Computed values

| formula | system | functional | remark | core-level Sc 2p3/2 binding-energy shift (relative to Sc bonded to 15 C in gaseous ScCp3, after adding the adsorbate-free surface's work function) [eV] |
|---|---|---|---|---|
| clean Cu(111) surface | Sc atom (bonded to H and 11 C, and to Cu of the surface) of intact adsorbed ScCp3, surface concentration Γ = 1.14 nm⁻² | PBEsol ΔSCF on r2SCAN+rVV10 geometries | not checked against measurements; partly dissociated, with a bond stretched by over 18%; less sure for a transition metal in a compound | -1.34 |